Simulation summary

Pb2Ni2Sr [I4/mmm] by HSE -> DOS within ~0.2 eV of EF 0.458 states/eV per atom
WC [F-43m] by rSCAN -> DOS within ~0.2 eV of EF 0.525 states/eV per atom, average Fermi velocity 4.432 10⁵ m/s, E − E(P4/nmm) 239.5 meV/atom
NbMoTe4, sheet by LDA -> DOS within ~0.2 eV of EF 0.789 states/eV per atom
TiSc2As3 [P-3m1] by GGA-PBEsol -> DOS within ~0.2 eV of EF 0.409 states/eV per atom